Simulation summary

adsorbate-free Pd(111), C atom (in CH3Ga; bonded to 3 H and Ga) of reacted GaMe3 (split into CH3Ga (on Pd) and 2 × CH3 (on Pd)), surface coverage 0.95 nm⁻²
functional: r2SCAN+rVV10
remark: other products may be lower
C–H bond length: 1.09 Å
C–Ga bond length: 1.95 Å
height above the topmost non-hydrogen atom of the adsorbate-free surface: 3.8 Å

p(2×2) asymmetric-dimer phase of clean Si<sub>0.5</sub>Ge<sub>0.5</sub>(100), C atom (in C8H13Pt; bonded to H and 2 C; C-C 1.37 to 1.45 Å) of reacted Pt(MeCp)Me3 (split into C8H13Pt (on Ge and Si) and CH3 (on Si)), surface coverage 0.82 nm⁻²
functional: r2SCAN+rVV10
remark: one random arrangement of the alloy; other products may be lower
C–H bond length: 1.08 Å
height above the topmost non-hydrogen atom of the adsorbate-free surface: 2.2 Å

adsorbate-free Cu(111), C atom (in CH3; bonded to 3 H, and to 3 Cu of the surface) of the adsorbed product of the step NMe2* → NMe* + CH3* (earlier: NMe2 is adsorbed alone), surface coverage 1.14 nm⁻²
functional: r2SCAN+rVV10
remark: the product may have lower forms
C–H bond length: 1.10 Å
shortest adsorbate–surface C–Cu distance: 2.19 Å
longest C–Cu bond length to the surface: 2.22 Å
height above the topmost non-hydrogen atom of the adsorbate-free surface: 1.7 Å

amorphous Ta<sub>2</sub>O<sub>5</sub> with a surface OH density of 4.7 nm⁻², C atom (in C3H8AlO2; bonded to H, O and 2 C) of the adsorbed product of the step O-AlMe(OiPr)* + H2O → O-Al(OH)(OiPr)* + CH4 (earlier: AlMe2(OiPr) monomer binds at O-H and loses Me as CH4), surface coverage 0.79 nm⁻²
functional: r2SCAN+rVV10
remark: one small patch, and a learned potential made the glass; the surface is metastable, as it has a lower form; the product may have lower forms
C–H bond length: 1.10 Å
C–O bond length: 1.43 Å
bond distance R(C–C): 1.52 Å
height above the topmost non-hydrogen atom of the adsorbate-free surface: 1.7 Å

Si(100)-(2×1) with the dangling bond of every dimer atom saturated by one Br, C atom (in C2H6Ga; bonded to 3 H and Ga; one of 2 alike) of reacted GaMe3 (split into C2H6BrGa (with Br from the slab, with no bond to the surface) and CH3 (on Si)), surface coverage 0.85 nm⁻²
functional: r2SCAN+rVV10
remark: other products may be lower
C–H bond length: 1.09 Å
C–Ga bond length: 1.94 Å
height above the topmost non-hydrogen atom of the adsorbate-free surface: 3.0 Å

amorphous SiO<sub>2</sub> with a surface OH density of 4.1 nm⁻², C atom (bonded to 3 H and C; one of 4 alike) of intact adsorbed Hf(OEt)4, surface coverage 0.34 nm⁻²
functional: r2SCAN+rVV10
remark: one small patch, and a learned potential made the glass; the surface is metastable, as it has a lower form; at best metastable, as a reacted form is lower
C–H bond length: 1.09 Å
bond distance R(C–C): 1.51 Å
height above the topmost non-hydrogen atom of the adsorbate-free surface: 0.1 Å

clean wurtzite ZnO(10-10), C atom (in C4H12NSi; bonded to 2 H, N and C; one of 2 alike) of the adsorbed product of the step SiH2(NEt2)2 → SiH2(NEt2)* + NEt2*, surface coverage 0.75 nm⁻²
functional: r2SCAN+rVV10
remark: the product may have lower forms
C–H bond length: 1.10 Å
C–N bond length: 1.50 Å
bond distance R(C–C): 1.52 Å
height above the topmost non-hydrogen atom of the adsorbate-free surface: 2.3 Å

bare, unpassivated (110) GaAs, C atom (in C2H5; bonded to 3 H and C) of reacted GaEt3 (split into C4H10Ga (on As) and C2H5 (on Ga)), surface coverage 0.74 nm⁻²
functional: r2SCAN+rVV10
remark: other products may be lower
C–H bond length: 1.09 Å
bond distance R(C–C): 1.52 Å
height above the topmost non-hydrogen atom of the adsorbate-free surface: 2.8 Å

bare Cu2O(111), C atom (in CH3O3S; bonded to 3 H and S) of reacted MeSO3H (split into CH3O3S (on Cu) and H (on O)), coverage 0.81 per nm²
functional: r2SCAN+rVV10
remark: another termination may be more stable; the surface is metastable, as it has a lower form; includes a rearrangement of the slab; other products may be lower
C–H bond length: 1.09 Å
C–S bond length: 1.76 Å
height above the topmost non-hydrogen atom of the adsorbate-free surface: 3.7 Å

adsorbate-free Ir(111), C atom (in C2H5Ga; bonded to 3 H and C) of reacted GaEt3 (split into C2H5Ga (on Ir) and 2 × C2H5 (on Ir)), surface coverage 0.98 nm⁻²
functional: r2SCAN+rVV10
remark: other products may be lower
C–H bond length: 1.09 Å
bond distance R(C–C): 1.53 Å
height above the topmost non-hydrogen atom of the adsorbate-free surface: 4.2 Å

Ge(100)-p(2×2) (clean, buckled dimers), C atom (bonded to H, 2 C and Zr; one of 5 alike) of intact adsorbed ZrCp(NMe2)3, surface coverage 0.78 nm⁻²
functional: r2SCAN+rVV10
C–H bond length: 1.08 Å
lower end of the C–C bond-length range: 1.41 Å
maximum C–C bond length: 1.42 Å
C–Zr bond length: 2.52 Å
height above the topmost non-hydrogen atom of the adsorbate-free surface: 3.9 Å

bare, unpassivated (10-10) AlN, C atom (in C9H17N2Zr; bonded to H, 2 C and Zr; one of 5 alike) of reacted ZrCp(NMe2)3 (split into C9H17N2Zr (on Al and N) and C2H6N (on Al)), surface coverage 0.59 nm⁻²
functional: r2SCAN+rVV10
remark: other products may be lower
C–H bond length: 1.08 Å
bond distance R(C–C): 1.41 Å
C–Zr bond length: 2.55 Å
height above the topmost non-hydrogen atom of the adsorbate-free surface: 4.2 Å